At the a dielectric-dependent hybrid + spin-orbit coupling level, the junction between BaTiO<sub>3</sub> and Ba<sub>0.5</sub>Pb<sub>0.5</sub>TiO<sub>3</sub> on Ba<sub>0.5</sub>Pb<sub>0.5</sub>TiO<sub>3</sub>(001) shows a valence-band offset (BaTiO<sub>3</sub> minus Ba<sub>0.5</sub>Pb<sub>0.5</sub>TiO<sub>3</sub>) of -0.563 eV, a calculated band gap of BaTiO<sub>3</sub> of 3.20 eV and a calculated band gap of Ba<sub>0.5</sub>Pb<sub>0.5</sub>TiO<sub>3</sub> of 2.67 eV.

At the r2SCAN meta-GGA level, the a-Al<sub>2</sub>O<sub>3</sub>–CrTi interface (remark: a learned potential made the glass; this method failed a lab check: effective work function on HfO₂) shows a WF_eff of 3.70 eV.

According to r²SCAN+rVV10 with HSE06 band edges, Pnma NiSi(001) on P-3m1 CaMg2As2(10-11) (remark: this method failed a lab check: a barrier's change between two metals on one substrate) has an electron barrier height of 0.898 eV and a hole barrier height of 0.944 eV.

At the r²SCAN+rVV10 level, I-43m Pd16S7(110) on P-6m2 WC(11-20) shows an interfacial work of separation of 3.87 J/m², a minimum atom–atom distance between film and substrate of 2.03 Å and a ΔΦ (Pd<sub>16</sub>S<sub>7</sub> relative to WC) of 0.196 eV.

At the r²SCAN+rVV10 level, Si(111) (Fd-3m) grown on BiI<sub>3</sub>(0001) (R-3) shows an interfacial work of separation of 1.01 J/m², a minimum atom–atom distance between film and substrate of 2.51 Å and a dipole potential step across the interface of -0.756 eV.

According to r2SCAN meta-GGA, the a-HfO<sub>2</sub>–CaSi interface (remark: a learned potential made the glass) has a metal work function after separation from the dielectric of 2.71 eV and an ideal work of separation with unrelaxed surfaces of 2.51 J/m².

At the r²SCAN+rVV10 level, CaTe(100) (Fm-3m) grown on ZrO<sub>2</sub>(001) (P4<sub>2</sub>/nmc) shows an interfacial work of separation of 0.626 J/m², a minimum atom–atom distance between film and substrate of 2.31 Å and a dipole potential step across the interface of -0.295 eV.

According to r²SCAN+rVV10 with HSE06 band edges, R-3m B6P(10-11) on P21/m ZrS3(001) has a valence-band offset (B<sub>6</sub>P minus ZrS<sub>3</sub>) of -0.586 eV and a conduction-band offset (B<sub>6</sub>P minus ZrS<sub>3</sub>) of 0.651 eV.

At the r²SCAN+rVV10 with HSE06 band edges level, ZrO<sub>2</sub>(210) (Pca2<sub>1</sub>) with a Pd<sub>4</sub>Se(100) (P-42<sub>1</sub>c) overlayer, lattice match 2 (remark: this method failed a lab check: a barrier's change between two metals on one substrate) shows an electron barrier height of 2.45 eV and a hole barrier height of 3.05 eV.

According to r²SCAN+rVV10, Fm-3m Pt(110) on P63mc MoN(10-11), fit 3 has an interfacial work of separation of 3.90 J/m², a minimum atom–atom distance between film and substrate of 1.99 Å and a ΔΦ (Pt relative to MoN) of 1.57 eV.

At the r²SCAN+rVV10 level, MgS(100) (Fm-3m) grown on Bi<sub>2</sub>Sn<sub>2</sub>O<sub>7</sub>(110) (Fd-3m) shows an interfacial work of separation of 0.890 J/m², a minimum atom–atom distance between film and substrate of 2.00 Å and a dipole potential step across the interface of 0.0282 eV.

At the r²SCAN+rVV10 with HSE06 band edges level, an AgBr(100) (Fm-3m)/BaSnO<sub>3</sub>(100) (Pm-3m) stack shows a valence-band offset (AgBr minus BaSnO<sub>3</sub>) of 1.79 eV and a conduction-band offset (AgBr minus BaSnO<sub>3</sub>) of 1.15 eV.